rhombohedral Ti3HfCN3 [No. 160], neutral Hf vacancy, 32-atom supercell, referenced to the pure elements by optB86b-vdW (remark: doubtful: it includes the strain energy of another functional's geometry) → energy of formation 5.24 eV
WMoSe2S2 [P-6m2], neutral Se-on-W antisite, 24-atom cell, from the pure elements by PBE (remark: doubtful: it includes the strain energy of another functional's geometry) → energy of formation 6.05 eV
Sn3GeC4 [Pm] by PBE → crystallographic density Dx 6.226 g/cm3, average nearest-neighbor distance 1.859 Å, lattice constant a 6.063 Å, b lattice parameter 3.494 Å, lattice constant c 6.339 Å, β angle of the conventional unit cell 108.7 deg
TiSi2, (001) film, about 9 Å thick, with Ta for the outermost Ti by PBEsol → WF 4.04 eV